DFT results

We ran MACE-MPA-0 (machine-learned potential) on BST50 (BaSrTi2O6) (Fm-3m) (+0.5% (001) biaxial strain) and found that its energy relative to the unstrained cell is 0.639 meV/atom and its mean in-plane stress, positive in tension is 1.595 GPa.
When the scandium bismuth iron oxide Sc2BiFeO6 (R3) (+3% (11-20) biaxial strain) is calculated with PET-OMat-S (machine-learned potential), the energy relative to the unstrained cell is 14.26 meV/atom and the mean in-plane stress, positive in tension is 5.817 GPa.
We ran PET-MAD-S 1.6 (machine-learned potential) on the titanium tantalum silicide TiTa2Si6 (C222) (-0.8% strain applied along the [100] axis) and found that its energy relative to the unstrained cell is 0.934 meV/atom and its uniaxial stress, positive in tension is -2.607 GPa.
We ran GGA-PBEsol on the Na-Ga compound Na9Ga4 (Cmcm) (ε_biax = +3% in the (001) plane, all other strains zero) and found that its energy relative to the unstrained cell is 6.235 meV/atom and its mean in-plane stress, positive in tension is 1.191 GPa.
When ordered W0.5Mo1.5N (Imm2) (+1.5% (001) biaxial strain) is calculated with PET-OMat-S (machine-learned potential), the energy relative to the unstrained cell is 8.623 meV/atom and the mean in-plane stress, positive in tension is 7.278 GPa.
We ran r²SCAN on InGaSe2 (I222) (-0.75% biaxial strain in the (001) plane) and found that its energy relative to the unstrained cell is 0.703 meV/atom and its mean in-plane stress, positive in tension is -0.518 GPa.
When Pb4SSeTe2 (C2/m) (+0.75% strain applied along the [100] axis) is calculated with LDA, the energy relative to the unstrained cell is 0.233 meV/atom and the uniaxial stress, positive in tension is 0.357 GPa.
When ordered Sn0.5Ge2.5N4 (Pm) (-2.4% (001) biaxial strain) is calculated with r²SCAN, the energy relative to the unstrained cell is 15.01 meV/atom and the mean in-plane stress, positive in tension is -7.449 GPa.
When the tantalum niobium titanium carbide Ta2Nb2TiC5 (Cm) (-1.2% (010) biaxial strain) is calculated with PET-OMAD-S (machine-learned potential), the energy relative to the unstrained cell is 5.141 meV/atom and the mean in-plane stress, positive in tension is -6.434 GPa.
We ran bond-order (force field) on zinc telluride (ZnTe) (-3% (110) biaxial strain) and found that its energy relative to the unstrained cell is 13.91 meV/atom and its mean in-plane stress, positive in tension is -2.625 GPa.
When cupric oxide (CuO) (P42/mmc) (ε_biax = -4.5% in the (001) plane, all other strains zero) is calculated with CHGNet 0.3.0 (machine-learned potential), the energy relative to the unstrained cell is 35.30 meV/atom and the mean in-plane stress, positive in tension is -13.22 GPa.
We ran PET-OMat-S (machine-learned potential) on ordered W0.5Mo0.5O3 (Pmm2) (-1% (010) biaxial strain) and found that its energy relative to the unstrained cell is 3.698 meV/atom and its mean in-plane stress, positive in tension is -4.256 GPa.
When SnSi2O6 (C222) (+4.5% (001) biaxial strain) is calculated with PET-OMat-S (machine-learned potential), the energy relative to the unstrained cell is 18.12 meV/atom and the mean in-plane stress, positive in tension is 3.892 GPa.
When Sc2Ge2Te5 (P-3m1) (-1.2% strain applied along the [11-20] axis) is calculated with rev-vdW-DF2, the energy relative to the unstrained cell is 0.901 meV/atom and the uniaxial stress, positive in tension is -0.812 GPa.
When TaMoS2Se2 (P-6m2) (-1.5% (0001) biaxial strain) is calculated with PBE+D3(BJ), the energy relative to the unstrained cell is 7.139 meV/atom and the mean in-plane stress, positive in tension is -3.782 GPa.
When ordered GaSe0.625S0.375 (P3m1) (-3% (0001) biaxial strain) is calculated with PBE+D3(BJ) (remark: doubtful), the energy relative to the unstrained cell is 16.71 meV/atom.
When SnGe2Te3 (P-3m1) (+3% strain applied along the [11-20] axis) is calculated with GGA-PBEsol, the energy relative to the unstrained cell is 5.544 meV/atom and the uniaxial stress, positive in tension is 2.154 GPa.
We ran GGA-PBEsol on cadmium telluride (CdTe) (ε_biax = -3% in the (001) plane, all other strains zero) and found that its energy relative to the unstrained cell is 19.58 meV/atom and its mean in-plane stress, positive in tension is -3.073 GPa.
We ran CHGNet 0.3.0 (machine-learned potential) on the Fe-Ni compound Fe7Ni (Im-3m) (-0.8% (111) biaxial strain) and found that its energy relative to the unstrained cell is 0.957 meV/atom and its mean in-plane stress, positive in tension is -1.676 GPa.
We ran PBE+D3(BJ) on SnGeSSe3 (P3m1) (+1% uniaxial strain along [1-100]) and found that its energy relative to the unstrained cell is 0.689 meV/atom and its uniaxial stress, positive in tension is 0.997 GPa.
We ran GGA-PBEsol on ordered Sc0.75Al0.25N (R-3m) (-1% strain applied along the [11-20] axis) and found that its energy relative to the unstrained cell is 1.346 meV/atom and its uniaxial stress, positive in tension is -3.981 GPa.
We ran r²SCAN on Ba3HfTi2O9 (Pmm2) (+1.6% uniaxial strain along [010]) and found that its energy relative to the unstrained cell is 2.494 meV/atom and its uniaxial stress, positive in tension is 3.874 GPa.
We ran LDA on the barium zirconium hafnium oxide Ba3ZrHf2O9 (P4/mmm) (+3% strain along the [001] axis, no transverse cell relaxation) and found that its energy relative to the unstrained cell is 12.64 meV/atom and its uniaxial stress, positive in tension is 9.475 GPa.
When RbKBrI (P4/mmm) (+1.2% biaxial strain in the (001) plane) is calculated with PET-OMAD-S (machine-learned potential), the energy relative to the unstrained cell is 1.162 meV/atom and the mean in-plane stress, positive in tension is 0.358 GPa.
We ran rigid-ion Morse (force field) on Mg5ZnO6 (C2/m) (+2% biaxial strain in the (001) plane) and found that its energy relative to the unstrained cell is 7.470 meV/atom and its mean in-plane stress, positive in tension is 6.068 GPa.
When ordered RuGe0.25Si0.75 (R3) (+0.5% (0001) biaxial strain) is calculated with GGA-PBEsol, the energy relative to the unstrained cell is 0.898 meV/atom and the mean in-plane stress, positive in tension is 2.168 GPa.
When the indium gallium aluminum nitride InGaAl6N8 (Pm) (-2.4% strain applied along the [010] axis) is calculated with PET-MAD-S 1.6 (machine-learned potential), the energy relative to the unstrained cell is 6.406 meV/atom and the uniaxial stress, positive in tension is -7.744 GPa.
We ran PET-MAD-S 1.6 (machine-learned potential) on ordered Zr0.5Ti0.5Se2 (I-4m2) (-1.5% strain applied along the [100] axis) and found that its energy relative to the unstrained cell is 3.326 meV/atom and its uniaxial stress, positive in tension is -2.947 GPa.
When zinc-blende AlAs (F-43m) (+0.8% biaxial strain in the (110) plane) is calculated with GFN1-xTB (tight binding), the energy relative to the unstrained cell is 0.982 meV/atom and the mean in-plane stress, positive in tension is 0.931 GPa.
We ran PET-OMat-S (machine-learned potential) on Ti3HfCP3 (R3m) (-4.5% uniaxial strain along [0001], other dimensions held) and found that its energy relative to the unstrained cell is 23.57 meV/atom and its uniaxial stress, positive in tension is -11.54 GPa.
We ran MACE-MPA-0 (machine-learned potential) on ordered Si0.5Ge0.3Sn0.2 (R3m) (-0.75% (0001) biaxial strain) and found that its energy relative to the unstrained cell is 1.134 meV/atom and its mean in-plane stress, positive in tension is -1.021 GPa.
We ran GFN1-xTB (tight binding) on WSSe (P-3m1) (+1.5% (0001) biaxial strain) and found that its energy relative to the unstrained cell is 5.330 meV/atom and its mean in-plane stress, positive in tension is 3.093 GPa.